Simulation summary

1. amorphous SiO2 with 4.1 OH per nm², reaction C10H23Si* + H2 → C10H24Si + H* at a full inhibitor layer of (dimethylamino)dimethyl(octyl)silane (bound by SiMe2(nOct)(NMe2) + H* → SiC10H23* + C2H7N; 2.8 per nm²), 1.45 nm² cell, gas at 10 Pa: transition-state theory on HSE06-D3(BJ)//r2SCAN+rVV10 (remark: r2SCAN+rVV10 missed its lab check on layers' densities and losses; crowded by its periodic images; one patch of a glass that a learned potential made; the reference surface relaxed to a lower form; the slab has a lower form) log10 of the net rate per site in s⁻¹ at 150 °C, ignoring competing reactions -26.8, log10 of the net rate per site in s⁻¹ at 250 °C, ignoring competing reactions -21.2, log10 of the net rate per site in s⁻¹ at 350 °C, ignoring competing reactions -17.4, log10 of the net rate per site in s⁻¹ at 450 °C, ignoring competing reactions -14.7
2. amorphous HfO2 surface with an OH density of 6.7 nm⁻², reaction [C6H6N]* + InMe3 → Me* + [C6H6N]InMe2 (InMe3 = trimethylindium) at a full inhibitor layer of aniline (bound by aniline + OH* → C6H6N* + H2O; 4.2 per nm²), 1.19 nm² cell, gas at 10 Pa: transition-state theory on ωB97M-V//r2SCAN+rVV10 (remark: not checked against measurements; one patch of a glass that a learned potential made; with estimated vibrations) log10 of the rate constant from the adsorbed state in s⁻¹ at 250 °C -7.4
3. TiN(111) terminated by a full O overlayer where the next N plane would sit, with one H per three O, WCl5 adsorbed, 0.93 nm² cell: transition-state theory on rev-vdW-DF2//r2SCAN+rVV10 (remark: not checked against measurements; crowded by its periodic images; includes a surface proton's move; the adsorbed molecule is an ion) E_a(molecular desorption, 250 °C) in the Arrhenius rate law 1.20 eV, base-10 logarithm of the rate constant for desorption of the intact molecule in s⁻¹ at 150 °C 4.2, base-10 logarithm of the rate constant for desorption of the intact molecule in s⁻¹ at 250 °C 7.0, base-10 logarithm of the rate constant for desorption of the intact molecule in s⁻¹ at 350 °C 8.8, base-10 logarithm of the rate constant for desorption of the intact molecule in s⁻¹ at 450 °C 10.2
4. Cu(111) (clean surface), reaction Ta(NtBu)(NMe2)3 → C10H26N4Ta* + H* (by C-H scission; Ta(NtBu)(NMe2)3 = (tert-butylimido)tris(dimethylamido)tantalum) at a full inhibitor layer of aniline (bound by aniline → C6H6N* + ½ H2; 5.4 per nm²), 1.48 nm² cell, gas at 10 Pa: transition-state theory on r2SCAN+rVV10 (remark: not checked against measurements; a surface atom is drawn up, over an unknown barrier; from a constrained structure, not a true saddle; with estimated vibrations) log10 of the pre-exponential factor for the reaction from the adsorbed state in s⁻¹ at 250 °C 11.1, log10 of the rate constant from the adsorbed state in s⁻¹ at 250 °C -19.7
5. Ru(0001) (clean surface), reaction TiCl4 → TiCl4* (between the inhibitors) at a full inhibitor layer of bis(dimethylamino)dimethylsilane (bound by SiMe2(NMe2)2 → SiC6H17N2* + ½ H2; 1.9 per nm²), 1.57 nm² cell, gas at 10 Pa: transition-state theory on rev-vdW-DF2//r2SCAN+rVV10 (remark: not checked against measurements; from a constrained structure, not a true saddle; the adsorbed precursor is ionized, so this holds only at about one per cell; the inhibitors move aside, over an unknown barrier; the top may be a constrained point on the way into the layer; with estimated vibrations) activation energy for reaction out of the adsorbed state from the Arrhenius equation at 250 °C 0.37 eV, log10 of the rate constant from the adsorbed state in s⁻¹ at 250 °C 8.6
6. hydroxylated hexagonal La2O3(0001), with 10.0 OH per nm², reaction MoF6 → MoF5* + F*, 1.20 nm² cell: HSE06-D3(BJ)//r2SCAN+rVV10 (remark: r2SCAN+rVV10 missed its lab check on barriers; other bonds change too; the slab has a lower form; the surface has many forms, and lower ones may exist) TS energy relative to separated reactants -2.72 eV
7. a-Al2O3 with 7.2 F/nm², tetrakis(dimethylamido)hafnium adsorbed on a full inhibitor layer of aniline (bound by aniline → aniline*; 0.9 per nm²), 1.11 nm² cell: transition-state theory on r2SCAN+rVV10 (remark: not checked against measurements; one patch of a glass that a learned potential made; the slab has a lower form; with estimated vibrations) E_a(molecular desorption, 250 °C) in the Arrhenius rate law 1.61 eV, base-10 logarithm of the Arrhenius A factor for non-dissociative desorption in s⁻¹ at 250 °C 21.7, base-10 logarithm of the rate constant for desorption of the intact molecule in s⁻¹ at 150 °C 2.5, base-10 logarithm of the rate constant for desorption of the intact molecule in s⁻¹ at 250 °C 6.2, base-10 logarithm of the rate constant for desorption of the intact molecule in s⁻¹ at 350 °C 8.7
8. wurtzite CoO(0001) with 5.7 bridging OH per nm² (a model of cobalt's native oxide), bis(ethylcyclopentadienyl)ruthenium adsorbed on a full inhibitor layer of (dimethylamino)trimethylsilane (bound by SiMe3(NMe2) + H* → SiC3H9* + C2H7N; 2.8 per nm²), 1.40 nm² cell: transition-state theory on optB88-vdW//r2SCAN+rVV10 (remark: not checked against measurements; this method nearly closes the oxide's gap; with estimated vibrations) base-10 logarithm of the rate constant for desorption of the intact molecule in s⁻¹ at 150 °C 9.9, base-10 logarithm of the rate constant for desorption of the intact molecule in s⁻¹ at 250 °C 11.5, base-10 logarithm of the rate constant for desorption of the intact molecule in s⁻¹ at 350 °C 12.6
9. bare W(110), reaction WF6 → WF5* + F* at a full inhibitor layer of aniline (bound by aniline → C6H6N* + ½ H2; 2.7 per nm²), 1.48 nm² cell, gas at 10 Pa: transition-state theory on rev-vdW-DF2//r2SCAN+rVV10 (remark: not checked against measurements; from a constrained structure, not a true saddle; the adsorbed precursor is ionized, so this holds only at about one per cell; the inhibitors move aside, over an unknown barrier; the top may be a constrained point on the way into the layer; with estimated vibrations) log10 of the rate constant from the adsorbed state in s⁻¹ at 400 °C 8.3
10. silicon (100)-(2×1) surface in which every dimer carries one NH2 group and one hydrogen atom (NH2 always on the same side of the row), reaction N-H* + HfCl4 → N-HfCl3* + HCl, 1.18 nm² cell: HSE06-D3(BJ)//r2SCAN+rVV10 (remark: not checked against measurements; the adsorbed by-product has given its proton to another atom) reaction energy to the adsorbed products, relative to the separated reactants -0.91 eV, energy cost of desorbing the volatile by-product 1.19 eV
11. Mo native oxide, modeled as a-MoO3 with 4.1 OH/nm², reaction RuCp2 → Ru(C5H5)* + C5H5* (RuCp2 = bis(cyclopentadienyl)ruthenium), 1.46 nm² cell: r2SCAN+rVV10 (remark: one patch of a glass that a learned potential made; the saddle covers only part of the step) Bader charge on the reacting Mo atom in the transition state 2.59 e, Bader charge on the reacting O atom in the transition state -0.87 e, Bader charge on the reacting Ru atom in the transition state 0.98 e
12. β-Si3N4(0001) with 6.0 OH and 6.0 NH per nm², carrying the product of O-H* + Ru(cymene)(chd) → O-Ru(cymene)(chd·H)*, H2 adsorbed, 1.50 nm² cell, gas at 10 Pa: transition-state theory on HSE06-D3(BJ)//r2SCAN+rVV10 (remark: not checked against measurements; the slab has a lower form) log₁₀ of the equilibrium fractional surface coverage of the undissociated molecule at 250 °C, reactions excluded -7.8